Fm-3m Ar(111) on Cmc21 K2S3(110)
functional: r²SCAN+rVV10
work of separation: 0.0861 J/m²
shortest distance across: 3.61 Å
interface dipole: -0.0539 eV

Hf(0001) on YF3(111) (β-YF3 structure)
functional: r²SCAN+rVV10
remark: this method failed a lab check: a work of adhesion's change between two substrates
work of separation: 1.28 J/m²
work of adhesion (at most twice the metal's surface energy): 1.28 J/m²
contact angle: 114 degrees

orthorhombic Cu3Sn(021) on top of SiC(110) (F-43m)
functional: r²SCAN+rVV10
shortest distance across: 1.99 Å
interface dipole: -0.619 eV

mercury cadmium gallium oxide (Hg7CdGa16O32) [P-43m, #215]
functional: r²SCAN+rVV10
density: 8.05 g/cm³
energy above competing phases: 36 meV/atom
cohesive energy: 4.27 eV/atom

fcc Au(100) on top of cubic V3Ge(100)
functional: r²SCAN+rVV10
work of separation: 3.43 J/m²
shortest distance across: 2.59 Å
contact potential: 1.40 eV

rock-salt LiF(100) on top of cubic ZrOS(110)
functional: r²SCAN+rVV10
work of separation: 0.567 J/m²
shortest distance across: 2.04 Å
interface dipole: -1.79 eV

bilayer PdAsS
functional: r²SCAN+rVV10
normal stiffness: 80.8 GPa/nm
shear stiffness: 11.4 GPa/nm
gap between the layers' outermost nuclei: 2.56 Å

face-centered cubic Ag(111) on top of fcc Ni(100), fit 3
functional: r²SCAN+rVV10
work of separation: 3.13 J/m²
shortest distance across: 2.59 Å
contact potential: -0.528 eV